DFT results

| Formula | Space group | System | Method | Remark | Result |
|---|---|---|---|---|---|
| reaction 6 Al(CH3)3(g) + 1/2 [ScBr3]2(g) → Al3Sc(s) + 3 AlBr(g) + 18 CH3(g) | - | - | ωB97M(2) with measured sublimation enthalpies and rev-vdW-DF2's formation energy of the solid | the same calculation in ωB97M-V missed its lab check | enthalpy of reaction at 298 K 36.13 eV |
| InGaZnO4 (amorphous, low density, 5.53 g/cm³) | - | O atom (bonded to 1 In and 2 Ga; 2.91 Å from the defect) at interstitial H (charge -1; as H on metal; nearest metals In at 1.8 Å, In at 2.3 Å, Ga at 3.2 Å, Zn at 3.5 Å and Ga at 3.5 Å) | HSE06 on r2SCAN geometries | such values missed their lab check; a learned potential made the glass; usually not the lowest form at this charge | ¹⁷O quadrupolar coupling constant C_Q 5.72 MHz |
| zinc-blende BP | F-43m | Ge on B's site, charge +1, no free-carrier scattering, 1e20 defects/cm³ | HSE06 (partly with r2SCAN force constants) + T-matrix and Boltzmann transport | the same calculation in r2SCAN missed its lab check on dopants that give free carriers; from a small supercell, whose images affect the defect strongly | average phonon-defect scattering rate at 1.5 THz due to the mass difference only 0.15 ns⁻¹; average phonon-defect scattering rate at 2 THz due to the mass difference only 0.52 ns⁻¹; average phonon-defect scattering rate at 3 THz due to the mass difference only 3.8 ns⁻¹; average phonon-defect scattering rate at 4 THz due to the mass difference only 23 ns⁻¹; average phonon-defect scattering rate at 6 THz due to the mass difference only 250 ns⁻¹; average phonon-defect scattering rate at 8 THz due to the mass difference only 85 ns⁻¹ |
| bixbyite indium(III) oxide | Ia-3 | complex formed by a F atom occupying an O lattice site and a C atom occupying an O lattice site (F_O–C_O), charge state +1 | r²SCAN | such values missed their lab check | initial-state O 1s core-level binding energy shift relative to the pristine crystal, averaged over 2 atoms at 2.5 Å from the defect center (lower value of 2 inequivalent site types at that distance) 0.15 eV; initial-state O 1s core-level binding energy shift relative to the pristine crystal for an atom 2.5 Å from the defect center (higher value of 2 inequivalent site types at that distance) 0.97 eV; initial-state O 1s core-level binding energy shift relative to the pristine crystal for an atom 3.2 Å from the defect center 0.48 eV; initial-state O 1s core-level binding energy shift relative to the pristine crystal for an atom 3.5 Å from the defect center 0.25 eV; initial-state O 1s core-level binding energy shift relative to the pristine crystal for an atom 3.9 Å from the defect center 0.12 eV; initial-state O 1s core-level binding energy shift relative to the pristine crystal for an atom 4.2 Å from the defect center 0.27 eV |
| isolated Se⁰–Hf⁰ atom pair | - | lowest-energy state found, separate α and β spatial orbitals | scalar-relativistic MP2 | unlike r2SCAN's | number of excess majority-spin electrons at a distance of 0.9 Å 0.00; number of excess majority-spin electrons at a distance of 1.3 Å 2; number of excess majority-spin electrons at a distance of 1.4 Å 0.00 |
| O at an interstitial site in amorphous In-Ga-Zn oxide (In:Ga:Zn = 4:1:1 at. ratio) | - | at a site where it rests at charge 0 as a peroxide ion, with O bonded to In at 2.32 Å, In at 2.35 Å, Zn at 2.49 Å, and O bonded to In at 2.24 Å, In at 2.27 Å, In at 2.62 Å, Fermi level at the conduction band minimum, against ½O2 | r²SCAN | a learned potential made the glass; not checked against measurements, and a related check on crystals missed; one site in one model; includes a lasting rearrangement of the glass | energy of formation for charge state 0 0.32 eV; energy of formation for charge state -2 -0.39 eV |
| polar orthorhombic (Pca21) HfO2 with Ti on 9.38% of the cation sites | - | stress-free, one quasi-random Hf29Ti3O64 cell, single domain, axis 1 the long one and 3 along the polarization as counted from fluorite | r²SCAN | not checked against measurements | piezoelectric stress coefficient e33 -2.06 C/m²; piezoelectric stress coefficient e31 -3.71 C/m²; piezoelectric stress coefficient e32 -2.34 C/m²; piezoelectric stress coefficient e15 -0.62 C/m²; piezoelectric stress coefficient e24 0.51 C/m² |
| the gas-phase dissociation ZrO(OH)2 → ZrO(OH) + OH | - | - | ωB97M-V//ωB97X-D3(BJ) | not checked against measurements | bond dissociation energy (BDE) at 0 K 5.31 eV |
| wurtzite GaN with 33.3% Gd on the cation sublattice | - | (0001) layer biaxially strained by +2%, one Ga32Gd16N48 quasirandom cell, no configurational averaging | DFT-LDA | not checked against measurements | electromechanical coupling factor kt² 11.9 % |
| gas-phase dissociative electron attachment e⁻ + CMe2 → CMe + CH3⁻ | - | - | B2GP-PLYP-D3(BJ)//ωB97X-D3(BJ) | not checked against measurements; a ground state's spin is unsure | thermochemical threshold Eth(0 K) 3.48 eV |
| SiCl3(SH) → SiCl3 + SH (gas phase) | - | - | CCSD(T)//ωB97X-D3(BJ) | not checked against measurements | bond dissociation energy (BDE) at 0 K 3.82 eV |
| amorphous InGaZnO_x (In/Ga/Zn molar ratio 5/1/3) | - | O atom (neighbours Zn at 1.96 Å (which has 4 O), Zn at 1.98 Å (4 O), In at 2.16 Å (5 O), In at 2.28 Å (6 O)), no defects, quench #3, broadening = 1 eV, energy calibrated to expt. ZnO peak | r2SCAN with half a core hole | not checked against measurements; a learned potential made the glass | O K-edge absorption cross section at the 1st of 2 peaks 1.20 Mb; O K-edge XANES peak height (absolute cross section, 2nd of 2 peaks) 1.03 Mb |
| monocation [VOF2(HF)(H2O)2]⁺ in water solution | - | distorted coordination octahedron, total spin 0 | ωB97M-V/SMD//B3LYP-D4 with no outer waters | - | energy of the highest occupied molecular orbital -13.140 eV; LUMO eigenvalue (state may have diffuse character) -2.193 eV; solvation free energy (continuum model) -386.9 kJ/mol; dipole moment (origin at the center of mass) 14.00 D |
| gaseous Mo(CH2CHCH2)Cp(CO)2 | - | - | ωB97X-D3(BJ) | - | dipole moment μ 3.95 D |
| Ge (germanium) | - | C at a substitutional site (C_Ge), uncharged | r²SCAN | - | C off-site displacement Δr 0.01 Å |
| gas-phase reaction CrO2Cl2 → CrOCl2 + O | - | - | PBE0-D3(BJ) | not checked against measurements | bond dissociation energy at 298 K (as an enthalpy) 344.1 kJ/mol; reaction entropy at 298 K and 1 bar 163 J/(mol K) |
| Al-terminated RuAl(100) slab with adsorbed cyclo[C(CH2CH3)CH2CH2CH2CH] | - | - | optB88-vdW//rev-vdW-DF2 | the same calculation in rev-vdW-DF2 missed its lab check | surface binding energy of the adsorbate, Eb (negative if bound) -1.11 eV; energy of formation from CH4(g) and H2(g) 4.76 eV |
| zinc-blende AlAs | F-43m | Mo on Al's site, charge +1, 2 unpaired electrons, no free-carrier scattering | r2SCAN + T-matrix and Boltzmann transport | this method missed its lab check on dopants that give free carriers; the defect's scattering is probably a little low; leaves out scattering by the defect's spin or reorientation | lattice thermal conductivity at 300 K for a defect concentration of 1 × 10¹⁷ cm⁻³ 100 W/mK; lattice thermal conductivity at 300 K for a defect concentration of 1 × 10¹⁸ cm⁻³ 97.7 W/mK; lattice heat conductivity for 1 × 10¹⁹ defects per cubic centimeter at 300 K 80.4 W/mK; lattice thermal conductivity at 300 K for a defect concentration of 1 × 10²⁰ cm⁻³ 40.9 W/mK; phonon heat conductivity for 1 × 10²¹ defects per cubic centimeter at 300 K 15.2 W/mK |
| reaction Ru(dmbd)(CO)3* → Ru(dmbd)(CO)2* + CO* on Ru(0001) precovered with 1.3 dmbd per nm² | - | 1.59 nm² cell, dmbd: 2,3-dimethylbutadiene | harmonic transition-state theory on optB88-vdW//rev-vdW-DF2 | the same calculation in rev-vdW-DF2 missed its lab check on clean surfaces' barriers; a ligand is bound by another atom than usual; may be too fast, as any rise to the separated fragments isn't counted | log10 of the forward rate constant in s⁻¹ at 200 °C 12.9; log10 of the forward rate constant in s⁻¹ at 300 °C 13.0; log10 of the forward rate constant in s⁻¹ at 400 °C 13.1 |
| 5-layer stack of WS2 in AbA BcB CbC BaB AbA stacking | - | stacking listed bottom to top, anions in uppercase | HSE06 on r2SCAN+rVV10 geometries | not checked against measurements | calculated VBM–CBM gap 1.66 eV |
| Si(110) surface with Cl termination | - | reaction Si2H6(g) + Cl* → SiH3* + SiH3Cl(g) (exchange with a surface group; the two bonds swap partners) at a surface Si atom, A = 1.25 nm² per surface cell | RPBE//r2SCAN+rVV10 | not checked against measurements; includes the strain of a crowded layer | ΔE_ads before reaction (negative if bound) 0.17 eV; reaction energy ΔE, separated reactants → separated products 0.00 eV |
| fluorine-terminated m-HfO2(001) with a bridging F density of 7.6 nm⁻² | - | surface Hf atom (bonded to 4 O and 2 F, and to F of the adsorbate; 0.9 Å below the adsorbate-free surface's top heavy atom) beside reacted HF (split into F (on Hf) and H (on O)), at a coverage of 0.95/nm² | r2SCAN ΔSCF on r2SCAN+rVV10 geometries | its lab check passed, but had no case like this; one of several forms of this termination; the surface is metastable, as it has a lower form; its calibration, in a metal, may not carry over; other products may be lower; less sure for a transition metal in a compound | EB(Hf 4f7/2) (adsorbate-free surface E_vac = 0, calibrated to one experimental line) 23.06 eV |
| rutile TiO2/GeO2 (001) superlattice | - | 3 and 1 cation planes in turn, stress-free, space group Amm2 | DD-PBE0 on r2SCAN+rVV10 geometries | not checked against measurements | calculated VBM–CBM gap 3.00 eV |
| Si substituting for Al at the coincidence interface of NiAl(110) with two sheets of graphene | - | 1 solute per 1.04 nm², 9:20 surface-cell coincidence, twist 30°, graphene strain 0.8% and -1.2% | RPBE+D4 | not checked against measurements; an idealized interface, with no sites tried inside the graphene | E_seg,min (from a substitutional site in bulk NiAl, negative if bound) -0.19 eV |
| [Zr(C2H3O2)(OH)4(H2O)]- (solvent: water) | - | distorted octahedral, singlet, ligand bound by 1 carboxyl O; ligand, in any protonation state: acetate | ωB97M-V/SMD//B3LYP-D4 with no outer waters | - | WBI of the Zr–O bond to the ligand's carboxyl group 0.39; min. Zr–O(hydroxo) Wiberg bond order (WBO) 0.73; highest Wiberg bond index (WBI) between Zr and a hydroxide ligand 0.80; Wiberg bond order between Zr and coordinated water 0.26 |
| Si_Hf in a-HfO2 between platinum electrodes with (111) surfaces | - | 3.2 angstrom from the electrode's outer atomic plane at interface no. 1, inside non-crystalline HfO2, bonding partners 6 O, 9.9×10¹³ per square centimetre | LAK | one site in one model; run without spin | Bader electron transfer from the defect to the electrode -0.04; atoms-in-molecules (AIM) net charge on the silicon atom 3.34 e |
| clean Mo(110) | - | N,N-dimethylaniline adsorbed, A = 1.12 nm² per cell | transition-state theory on rev-vdW-DF2//r2SCAN+rVV10 | this method missed its lab check on desorption | Arrhenius Ea for molecular desorption at 250 °C 3.25 eV; log10 of the first-order rate constant for molecular desorption in s⁻¹ at 150 °C -18.6; log10 of the first-order rate constant for molecular desorption in s⁻¹ at 250 °C -11.1; log10 of the first-order rate constant for molecular desorption in s⁻¹ at 350 °C -6.1; log10 of the first-order rate constant for molecular desorption in s⁻¹ at 450 °C -2.5 |
| aqueous Si-O scission with HF as the etching species (Si(OSiH3)F2-OSiH3 cluster for SiO2) | - | plus 4 explicit H2O, etchant conc. 1 M, proceeding associatively on a path other than the lowest found | ωB97M-V/SMD//B3LYP-D4 | this method missed its lab check | Δ‡G at 25 °C (greatest increase from the reactants or any preceding local minimum) 45.4 kJ/mol |
| amorphous Al2O3 with 7.2 OH per nm² | - | reaction [C5H7O2]* + Hf(NMe2)4 → NMe2* + [C5H7O2]Hf(NMe2)3* (Hf(NMe2)4 = tetrakis(dimethylamido)hafnium) at a full inhibitor layer of acetylacetone (enol) (bound by Hacac + OH* → C5H7O2* + H2O; 3.6 per nm²), 1.11 nm² cell, gas at 10 Pa | transition-state theory on rev-vdW-DF2//r2SCAN+rVV10 | not checked against measurements; a higher saddle may lie on the way; from a constrained structure, not a true saddle; one patch of a glass that a learned potential made; the slab has a lower form; with estimated vibrations | decadic logarithm of the rate coefficient in s⁻¹ for reaction out of the adsorbed state at 250 °C -3.0 |
| amorphous InGaZnO_x (In/Ga/Zn molar ratio 1/1/2) | - | O atom (bonded to 1 Ga and 2 Zn; 2.64 Å from the defect) at an O vacancy holding one H (charge -1; as H on metal; the missing O was bonded to 2 In and 2 Zn; nearest metals In at 1.7 Å, Zn at 1.9 Å, Zn at 2.0 Å, Zn at 2.6 Å and Zn at 3.3 Å) | r²SCAN | such values missed their lab check; a learned potential made the glass; it may ionize in a larger cell; metals trap two of the electrons, and in HSE06 such forms are almost never as stable as charge +1; includes a lasting rearrangement of the glass | ¹⁷O quadrupolar coupling constant C_Q -4.42 MHz; EFG asymmetry parameter η 0.55 |
| clean (100) surface of MgO following HF adsorption to a coverage of 5.7 molecules/nm² | - | reaction HF(g) → HF(surface, split or whole), surface area of 1.41 nm² per cell | HSE06//r2SCAN+rVV10 | not checked against measurements; a rebuilt layer, which a real surface needn't reach | integral reaction energy at this coverage, averaged from zero coverage -1.78 eV; average ΔE of reaction over the coverage range from 2.8 per nm² to the present coverage -2.16 eV |
| IrAl | Pm-3m | free-standing (111) nanofilm (thickness 1.12 nm), 13 atomic layers, Al-terminated on both sides, T = 300 K, transport along [10-1] | RPBE on rescaled r2SCAN geometries | not checked against measurements | ballistic conductance per width G/W at -0.2 eV relative to the Fermi level 9.52 G₀/nm; ballistic conductance per width G/W at -0.1 eV relative to the Fermi level 8.89 G₀/nm; ballistic conductance per width G/W at +0.1 eV relative to the Fermi level 7.20 G₀/nm; ballistic conductance per width G/W at +0.2 eV relative to the Fermi level 6.67 G₀/nm |